DFT results

According to r²SCAN, ReGa2 in P63/mmc has a density of 11.26 g/cm³, a mean distance to the nearest neighbour of 2.493 Å, a lattice constant a of 3.506 Å, a lattice constant c of 9.023 Å and a mean distance from the Ga site to its 3 nearest neighbours of 2.464 Å. According to GGA-PBEsol, WTaC in R3m has a density of 16.11 g/cm³, a mean distance to the nearest neighbour of 2.128 Å, a lattice constant a of 3.028 Å, a lattice constant c of 14.67 Å and a mean distance from the Ta site to its 3 nearest neighbours of 2.164 Å. According to GGA-PBEsol, CuAlTe2 in I-42d has a density of 5.334 g/cm³, a mean distance to the nearest neighbour of 2.574 Å, a lattice constant a of 6.001 Å, a lattice constant c of 11.95 Å and a mean distance from Al to its 4 nearest neighbours of 2.639 Å. Measurements on it find a density of 5.5 g/cm³ (chalcopyrite) and a = 5.96, c = 11.77 Å (chalcopyrite, 298 K). At the GGA-PBEsol level, chalcopyrite Al$_{0.5}$Ga$_{0.5}$N shows a density of 4.744 g/cm³, a mean distance to the nearest neighbour of 1.906 Å, a lattice constant a of 4.434 Å, a lattice constant c of 8.883 Å and a mean distance from the Al site to its 4 nearest neighbours of 1.891 Å. According to GGA-PBEsol, Be5Pd in F-43m has a density of 4.770 g/cm³, a mean distance to the nearest neighbour of 2.224 Å, a lattice constant a of 5.953 Å and a mean distance from the Pd site to its 16 nearest neighbours of 2.495 Å. In experiments on Be5Pd (F-43m), a = 5.98 Å (C15, ordered). In experiments on Be5Pd (phase not stated), the density is 4.67 g/cm³ (X-ray density). According to GGA-PBEsol, LuBSe$_{3}$ in R$\bar{3}$c has a density of 5.931 g/cm³, a mean distance to the nearest neighbour of 2.116 Å, a lattice constant a of 6.397 Å, a lattice constant c of 20.03 Å and a mean distance from the Se site to its first shell of neighbours of 1.948 Å. At the GGA-PBEsol level, TiWRuAl in F-43m shows a density of 10.10 g/cm³, a mean distance to the nearest neighbour of 2.678 Å, a lattice constant a of 6.185 Å and a mean distance from the Ru site to its 8 nearest neighbours of 2.678 Å. According to GGA-PBEsol, KLi3 in Fm-3m has a density of 0.781 g/cm³, a mean distance to the nearest neighbour of 3.458 Å, a lattice constant a of 7.987 Å, a mean distance from K to its 8 nearest neighbours of 3.458 Å and a mean distance from Li to its 8 nearest neighbours of 3.458 Å.